Calculated properties

monoclinic YSc6InN8 (C2/m), neutral In-on-Sc antisite (InSc) (site 1 of 3), 32-atom supercell, elemental reference states by DFT-LDA (remark: doubtful: it includes the strain energy of another functional's geometry) → defect formation enthalpy ΔHf 4.48 eV
hexagonal titanium monoselenide (TiSe) (P-6m2), (11-20)-oriented surface, 6.7 Å thick film by HSE → ionization potential 3.86 eV
cubic vanadium (V) (Pm-3n) by r²SCAN → cell parameter a 4.764 Å, crystallographic density Dx 6.260 g/cc, avg. NN distance rNN 2.452 Å, smallest interatomic separation 2.382 Å; vs experiment: V (bcc, Im-3m): density 6.1 g/cm³
tetragonal Ta3Mo5 (I4mm), vanadium replacing Ta (next to 8 Mo and 6 Ta), substitution level 1/12 by r²SCAN → cell parameter a 4.509 Å, c-axis length 12.80 Å, mean distance between the dopant and its 14 nearest neighbours 2.941 Å, change in average atomic volume -0.822 %
rhombohedral Sc8ZrN6 (R-3), O replacing N (ON), 5.56% O substitution by GGA-PBEsol (remark: doubtful: the average over energy may be far from the value at the Fermi level itself, and can even change the other way) → N(E) within ~0.4 eV of EF 0.371 states/eV per atom
hexagonal Ni2SnSb (P-6m2), neutral Sb vacancy defect (VSb), 32-site supercell by r²SCAN → N(E) within ~0.4 eV of EF 0.506 states/eV per atom
tetragonal Hf5Te4 (I4/m), In replacing Hf (InHf) (13-fold site), substitution level 1/15 by vdW-DF-cx (remark: doubtful: it includes the strain energy of another functional's geometry) → energy of substitution 1.70 eV
trigonal molybdenum mononitride (MoN) (P3m1) by r2SCAN+rVV10 → N(E) within ~0.4 eV of EF 0.546 states/eV per atom
CaNi3Al2 (P6/mmm) by BEEF-vdW → N(E) within ~0.4 eV of EF 0.440 states/eV per atom
monoclinic hafnium triselenide (HfSe3) (P21/m), Pd replacing Se (PdSe) (site 3 of 3), substitution level 1/24 by HSE (remark: doubtful: it includes the strain energy of another functional's geometry) → energy of substitution 2.20 eV
CoAuCuSn3 (P-3m1) by r²SCAN → N(E) within ~0.4 eV of EF 0.482 states/eV per atom
cubic HfAgCuIn (F-43m) by r²SCAN → heat of formation -0.09 eV per atom
cubic BaMgGe(110) surface (P213), 5.1 Å thick film by r²SCAN → electron affinity 1.89 eV
tetragonal Ca2MgCu4 (I4/mcm) by PET-OMAD-S (machine-learned potential) (remark: without LO-TO splitting) → top zone-centre optical mode 258 cm⁻¹
ScPt2 (Fddd), Zn substituting for Pt (next to 6 Pt and 6 Sc), 1 in 16 by HSE → N(E) within ~0.4 eV of EF 0.201 states/eV per atom
rhombohedral zinc selenide (ZnSe) (R3m), (11-20)-oriented surface, 6.0 Å thick film by r²SCAN → ionization potential 6.06 eV; vs experiment: ZnSe (F-43m): ionisation energy 6.82 eV (vacuum-cleaved surface)